DFT results

B2CSe in #122, in the unit cell of B2CS by HSE06 -> computed smallest direct gap 1.513 eV, hole mass (harmonic mean over directions) 0.323 m_e
zirconium titanium sulfide (Zr3TiS8) in #166, P = 2 GPa by r2SCAN-L -> computed smallest direct gap 0.525 eV
HgMg2S2Se in #160 by vdW-DF-cx -> computed smallest direct gap 0.927 eV
indium thallium fluoride (InTlF6) in #148, in the unit cell of BiTlF6 by HSE06 -> computed smallest direct gap 4.313 eV
AsS in #15, P = 1.5 GPa by r2SCAN+rVV10 -> computed smallest direct gap 1.821 eV
Cu2ZnGeTe4 in #40, +1.5% strain along the [010] axis, no transverse cell relaxation by HSE06 -> computed smallest direct gap 0.319 eV
rhodium tin telluride (RhSnTe) in #14, biaxial ε_∥ = -3%, (010) plane by HSE06 -> computed smallest direct gap 0.635 eV, energy relative to the unstrained cell 29.05 meV/atom, mean in-plane stress, positive in tension -7.205 GPa
As2O5 in P63/mmc by HSE06+D3 -> computed smallest direct gap 3.213 eV, hole mass (harmonic mean over directions) 1.787 m_e
monoclinic ZnWO4, biaxial ε_∥ = -2%, (010) plane by GLLB-SC -> computed smallest direct gap 4.936 eV
lithium tin telluride (Li2SnTe3) in #44 by GGA-PBEsol -> computed smallest direct gap 0.531 eV
CoPSe in #14, P = 3 GPa by r²SCAN -> computed smallest direct gap 0.817 eV
cadmium mercury zinc selenide (Cd2Hg3ZnSe6) in #8, P = 4 GPa by r²SCAN -> computed smallest direct gap 0.266 eV